compound, symmetry, system, functional, remark, average DOS within approximately ±0.2 eV of the Fermi level [states/eV per atom], DOS spin polarization near EF [%], largest on-site spin moment [μ_B]
(11-20)-oriented LaCo2 surface, No. 191, d_slab = 5.8 Å, HISS, "doubtful: the cells may be in different spin or electronic states, so their differences needn't come from the stated change", 0.390, 7.25, 1.913